DFT results

ZrTiNi (P4/nmm) | r2SCAN | reflectivity at 450 nm: 49 % | reflectivity at 550 nm: 51 % | reflectivity at 633 nm: 54 % | reflectivity at 650 nm: 54 %
CaCu2 (C2/m) | r2SCAN | reflectivity at 450 nm: 50 % | reflectivity at 550 nm: 55 % | reflectivity at 633 nm: 61 % | reflectivity at 650 nm: 63 %
SrCaZn2 (Pmc21) | r2SCAN | reflectivity at 450 nm: 60 % | reflectivity at 550 nm: 69 % | reflectivity at 633 nm: 71 % | reflectivity at 650 nm: 72 %
ZrTi2Zn (No. 123) | r2SCAN | reflectivity at 450 nm: 54 % | reflectivity at 550 nm: 56 % | reflectivity at 633 nm: 58 % | reflectivity at 650 nm: 58 %
Mo2Rh9Cu (No. 123) | r2SCAN | reflectivity at 450 nm: 74 % | reflectivity at 550 nm: 75 % | reflectivity at 633 nm: 76 % | reflectivity at 650 nm: 76 %
SrRu2Zn2B (No. 123) | r2SCAN | reflectivity at 450 nm: 43 % | reflectivity at 550 nm: 38 % | reflectivity at 633 nm: 36 % | reflectivity at 650 nm: 37 %
Ca3Mg2In9 (No. 71) | r2SCAN | reflectivity at 450 nm: 70 % | reflectivity at 550 nm: 67 % | reflectivity at 633 nm: 64 % | reflectivity at 650 nm: 63 %
BaAu3Sn (P4/nmm) | r2SCAN | reflectivity at 450 nm: 49 % | reflectivity at 550 nm: 50 % | reflectivity at 633 nm: 56 % | reflectivity at 650 nm: 57 %
MgMnGa2 (No. 123) | r2SCAN | reflectivity at 450 nm: 66 % | reflectivity at 550 nm: 67 % | reflectivity at 633 nm: 67 % | reflectivity at 650 nm: 67 %
filled skutterudite NdOs4As12 | r2SCAN | reflectivity at 450 nm: 46 % | reflectivity at 550 nm: 43 % | reflectivity at 633 nm: 44 % | reflectivity at 650 nm: 44 %
YScAg2Ge2 (No. 156) | r2SCAN | reflectivity at 450 nm: 51 % | reflectivity at 550 nm: 56 % | reflectivity at 633 nm: 57 % | reflectivity at 650 nm: 57 %
Zr2Pt3Zn (P4mm) | r2SCAN | reflectivity at 450 nm: 46 % | reflectivity at 550 nm: 48 % | reflectivity at 633 nm: 44 % | reflectivity at 650 nm: 44 %
YPbSn (No. 63) | r2SCAN | reflectivity at 450 nm: 56 % | reflectivity at 550 nm: 57 % | reflectivity at 633 nm: 63 % | reflectivity at 650 nm: 63 %
Mg2InSn (No. 123) | r2SCAN | reflectivity at 450 nm: 76 % | reflectivity at 550 nm: 80 % | reflectivity at 633 nm: 72 % | reflectivity at 650 nm: 70 %
Ni2In-type MnCoSi (No. 194) | r2SCAN | reflectivity at 450 nm: 47 % | reflectivity at 550 nm: 56 % | reflectivity at 633 nm: 57 % | reflectivity at 650 nm: 58 %
CaAg6In6 (No. 71) | r2SCAN | reflectivity at 450 nm: 71 % | reflectivity at 550 nm: 73 % | reflectivity at 633 nm: 75 % | reflectivity at 650 nm: 75 %